Calculated properties

Q: What does DFT (r2SCAN) give for SnCO4 [I-4] (biaxial ε∥ = -1.2%, (001) plane)?
A: The calculated minimum direct energy gap is 3.788 eV.